crystal & method & remark & stacking fault energy [J/m²] \\
\hline
superlattice extrinsic stacking fault on (1 1 1) with displacement vector 1/3[-1 -1 2] on each of two planes in L12 Al3Li & DFT-PBEsol & not checked against measurements & 0.092 \\
the superlattice intrinsic stacking fault on (1 1 1) with displacement vector 1/3[-1 -1 2] in L12 Al3Sc & DFT-PBEsol & not checked against measurements & 0.234 \\